Simulation summary

## ruthenium (101̄5) surface with adsorbed NH₃, supercell area of 1.35 nm²
RPBE//rev-vdW-DF2 results
remark: at best metastable in rev-vdW-DF2; the program warned about an electronic state
mean adsorption energy (per adsorbate, negative for favorable adsorption) at a surface density of 8.9 nm⁻²: -0.04 eV

## an adlayer of PhEt on Mo(111), 1.55 nm² cell, PhEt: ethylbenzene
rev-vdW-DF2 results
remark: not checked against measurements
mean adsorption energy (per adsorbate, negative for favorable adsorption) at a surface density of 0.6 nm⁻²: -2.03 eV
mean adsorption energy (per adsorbate, negative for favorable adsorption) at a surface density of 1.9 nm⁻²: -2.15 eV
mean adsorption energy (per adsorbate, negative for favorable adsorption) at a surface density of 2.6 nm⁻²: -1.63 eV
mean adsorption energy (per adsorbate, negative for favorable adsorption) at a surface density of 3.9 nm⁻²: -1.00 eV

## PF₃-covered Si-terminated CoSi₂(111), supercell area of 1.12 nm²
RPBE//rev-vdW-DF2 results
remark: not checked against measurements
mean adsorption energy (per adsorbate, negative for favorable adsorption) at a surface density of 0.9 nm⁻²: -0.65 eV
mean adsorption energy (per adsorbate, negative for favorable adsorption) at a surface density of 1.8 nm⁻²: -0.62 eV
mean adsorption energy (per adsorbate, negative for favorable adsorption) at a surface density of 2.7 nm⁻²: -0.57 eV
mean adsorption energy (per adsorbate, negative for favorable adsorption) at a surface density of 3.6 nm⁻²: -0.30 eV
mean adsorption energy (per adsorbate, negative for favorable adsorption) at a surface density of 4.5 nm⁻²: -0.07 eV

## C₆H₆ adsorbed on Si-terminated tetragonal MoSi₂(112), supercell area of 1.24 nm²
r²SCAN+rVV10//rev-vdW-DF2 results
remark: not checked against measurements
mean adsorption energy (per adsorbate, negative for favorable adsorption) at a surface density of 0.8 nm⁻²: -0.94 eV
mean adsorption energy (per adsorbate, negative for favorable adsorption) at a surface density of 1.6 nm⁻²: -0.79 eV

## an adlayer of chd on Ir(111), 1.61 nm² cell, chd: 1,3-cyclohexadiene
RPBE//rev-vdW-DF2 results
remark: not checked against measurements; at best metastable in rev-vdW-DF2; a forced packing, past saturation
mean adsorption energy (per adsorbate, negative for favorable adsorption) at a surface density of 4.3 nm⁻²: 0.85 eV
mean adsorption energy (per adsorbate, negative for favorable adsorption) at a surface density of 5.6 nm⁻²: 2.40 eV

## CO adsorbed on Ru/Si-terminated CsCl-type RuSi(110), supercell area of 0.97 nm²
RPBE//rev-vdW-DF2 results
remark: not checked against measurements
mean adsorption energy (per adsorbate, negative for favorable adsorption) at a surface density of 1.0 nm⁻²: -1.40 eV
mean adsorption energy (per adsorbate, negative for favorable adsorption) at a surface density of 4.1 nm⁻²: -1.30 eV
mean adsorption energy (per adsorbate, negative for favorable adsorption) at a surface density of 6.2 nm⁻²: -1.22 eV
mean adsorption energy (per adsorbate, negative for favorable adsorption) at a surface density of 8.2 nm⁻²: -1.10 eV
mean adsorption energy (per adsorbate, negative for favorable adsorption) at a surface density of 9.3 nm⁻²: -0.92 eV
mean adsorption energy (per adsorbate, negative for favorable adsorption) at a surface density of 10.3 nm⁻²: -0.76 eV

## rhodium (111) surface with adsorbed CH₃, supercell area of 1.01 nm²
RPBE//rev-vdW-DF2 results
remark: a forced packing, past saturation
mean adsorption energy (per adsorbate, negative for favorable adsorption) at a surface density of 10.9 nm⁻²: -0.82 eV
mean adsorption energy (per adsorbate, negative for favorable adsorption) at a surface density of 11.9 nm⁻²: -0.63 eV

## C₆H₆-covered Si/Ti-terminated C54-TiSi₂(131) (a < b < c setting), supercell area of 1.84 nm²
RPBE//rev-vdW-DF2 results
remark: not checked against measurements
mean adsorption energy (per adsorbate, negative for favorable adsorption) at a surface density of 0.5 nm⁻²: -0.12 eV
mean adsorption energy (per adsorbate, negative for favorable adsorption) at a surface density of 1.1 nm⁻²: -0.08 eV
mean adsorption energy (per adsorbate, negative for favorable adsorption) at a surface density of 1.6 nm⁻²: 0.03 eV
mean adsorption energy (per adsorbate, negative for favorable adsorption) at a surface density of 2.2 nm⁻²: 0.08 eV
mean adsorption energy (per adsorbate, negative for favorable adsorption) at a surface density of 2.7 nm⁻²: 0.14 eV

## CH₃ adsorbed on Si-terminated tetragonal WSi₂(112), supercell area of 1.24 nm²
r²SCAN+rVV10//rev-vdW-DF2 results
remark: not checked against measurements; the surface itself rearranges; may be far too high, as forms that rebuild the surface were set aside
mean adsorption energy (per adsorbate, negative for favorable adsorption) at a surface density of 10.5 nm⁻²: -1.85 eV

## NO-covered Al-terminated Al₃Ta(110), supercell area of 1.4 nm²
RPBE//rev-vdW-DF2 results
remark: not checked against measurements; at best metastable in rev-vdW-DF2
mean adsorption energy (per adsorbate, negative for favorable adsorption) at a surface density of 2.9 nm⁻²: -1.75 eV

## N(CH₃)₃-covered Al-terminated NiAl(100), supercell area of 1.0 nm²
RPBE//rev-vdW-DF2 results
remark: not checked against measurements
mean adsorption energy (per adsorbate, negative for favorable adsorption) at a surface density of 1.0 nm⁻²: -0.35 eV
mean adsorption energy (per adsorbate, negative for favorable adsorption) at a surface density of 2.0 nm⁻²: -0.10 eV
mean adsorption energy (per adsorbate, negative for favorable adsorption) at a surface density of 3.0 nm⁻²: 0.07 eV

## AlF-covered Al-terminated Al₃Ti(110), supercell area of 1.4 nm²
RPBE//rev-vdW-DF2 results
remark: not checked against measurements; lies above a mixture of thinner and denser layers in rev-vdW-DF2
mean adsorption energy (per adsorbate, negative for favorable adsorption) at a surface density of 4.3 nm⁻²: -1.63 eV